Formula & Symmetry & System & Functional & Remark & Result \\
\hline
wurtzite AlN & P63mc & Si on Al's site next to a vacancy of N, net spin 1 μB at charge +1 and 0 μB at charge 0 & r2SCAN & such values missed their lab check & full width at half maximum of the emission band at 0 K for electron capture at charge +1 0.49 eV; free-to-bound emission linewidth at 0 K (hole capture in charge state 0) 0.53 eV \\
3C-SiC & F-43m & interstitial N, net spin 1 μB at charge +2 and 0 μB at charge +1 & DD-r2SCAN & the spin is unsure; a lower electronic state was found; such values missed their lab check & full width at half maximum of the emission band at 0 K for electron capture at charge +2 0.47 eV \\
monoclinic HfO2 & P21/c & Ta on Hf's site next to interstitial H, net spin 0 μB at charge +2 and 1 μB at charge +1, in a metastable form at charge +1 & DD-r2SCAN & one charge is never the lowest (negative U); the pair isn't bound at some charges; such values missed their lab check & full width at half maximum of the emission band at 0 K for electron capture at charge +2 0.55 eV \\
diamond cubic Si & - & defect pair of substitutional Se and substitutional S, total magnetic moment 1 μB for q = +1 and 0 μB for q = 0 & DD-r2SCAN & depends on the cell's size; such values missed their lab check & full width at half maximum of the emission band at 0 K for electron capture at charge +1 0.04 eV; free-to-bound emission linewidth at 0 K (hole capture in charge state 0) 0.05 eV \\
HfZrO4 & Pc & C on O's site next to interstitial H, on the O site with 1 Hf + 2 Zr neighbours at a mean 2.11 Å, net spin 0 μB at charge +1 and 1 μB at charge 0 & HISS & a lower electronic state was found; one charge is never the lowest (negative U); one vibration describes it poorly; the host also self-traps holes; such values missed their lab check & free-to-bound emission linewidth at 0 K (hole capture in charge state 0) 0.49 eV \\
α-Al2O3 & - & defect pair of the H interstitial and Si substituting for Al, total spin moment of 1 μB in the +1 charge state and 0 μB in the 0 charge state, with a metastable structure in the +1 charge state & HISS & one charge is never the lowest (negative U); such values missed their lab check & full width at half maximum of the emission band at 0 K for electron capture at charge +1 1.09 eV; free-to-bound emission linewidth at 0 K (hole capture in charge state 0) 0.91 eV \\
cubic diamond (C) & - & Mg–vacancy pair, total magnetic moment 1 μB for q = +1 and 0 μB for q = 0 & HSE06 & the spin is unsure; may be a broken-symmetry spin state; such values missed their lab check & full width at half maximum of the emission band at 0 K for electron capture at charge +1 0.26 eV \\
α-quartz SiO2 & P3221 & Al on Si's site next to a vacancy of O, net spin 1 μB at charge 0 and 0 μB at charge -1 & HSE06 & one charge is never the lowest (negative U); such values missed their lab check & full width at half maximum of the emission band at 0 K for electron capture at charge 0 0.79 eV; free-to-bound emission linewidth at 0 K (hole capture in charge state -1) 0.70 eV \\